{"formula": "CaTi4S8", "sg": "R-3m", "xc": "HSE", "largest sphere-integrated Ti moment magnitude [μB]": 0.47}
{"formula": "Ac2PrCs3Te6", "sg": "C2/m", "xc": "r2SCAN+rVV10", "remark": "4f levels left out", "theoretical minimum direct energy gap [eV]": 2.23, "theoretical electronic band gap E_g with SOC included [eV]": 1.64, "theoretical lowest direct bandgap including spin-orbit interaction [eV]": 2.05}
{"formula": "La2B3C2", "sg": "Cmmm", "xc": "r²SCAN", "ρ × λ (worst axis) [×10⁻¹⁶ Ω m²]": 20.5}
{"formula": "AlPtMn2", "sg": "I-4m2", "xc": "r²SCAN", "color coordinate L*": 79, "a*": -2, "CIE 1976 b* coordinate": 6, "chroma (C*_ab)": 6}
{"formula": "ScKO2", "sg": "P63/mmc", "xc": "r²SCAN", "energy separation between the two highest valence bands [eV]": 0.00}
{"formula": "InScSr2Te5", "sg": "Cmc21", "xc": "r2SCAN+rVV10 shifted to the HSE06 gap", "index of refraction along a at a wavelength of 589 nm": 3.50, "n (E ∥ b, λ = 589 nm)": 3.23, "n_c(589 nm)": 3.52}
{"formula": "Bi4Hf", "sg": "P4/mcc", "xc": "r2SCAN+rVV10", "DOS at the Fermi level [per eV per atom]": 0.70}
{"formula": "Sn3Pt4RhLa2", "sg": "P-4m2", "xc": "r²SCAN", "absorption cross section per particle volume (C_abs/V) for a small sphere immersed in water, 400 to 700 nm [μm²/μm³]": 18, "absorption cross section per particle volume (C_abs/V) for a small sphere immersed in water, 700 to 1350 nm [μm²/μm³]": 5.9}
{"formula": "ZnIr2Rh3", "sg": "P4/mmm", "xc": "r²SCAN", "shear elastic modulus [GPa]": 144, "Young's modulus E [GPa]": 365, "transverse contraction ratio": 0.27, "crystal density [g/cm3]": 15.2, "bulk modulus [GPa]": 265, "universal elastic anisotropy index": 0.31}
{"formula": "MnCuAu6", "sg": "C2/m", "xc": "r²SCAN", "cell volume per atom [Å³/atom]": 16.6}
{"formula": "NiHgSrF6", "sg": "P-31c", "xc": "r2SCAN+U", "ΔE_f [eV atom⁻¹]": -2.68}
{"formula": "BiLi2SbTe4", "sg": "P2/m", "xc": "HSE", "theoretical minimum direct energy gap [eV]": 1.32, "theoretical electronic band gap E_g with SOC included [eV]": 0.59, "theoretical lowest direct bandgap including spin-orbit interaction [eV]": 0.59}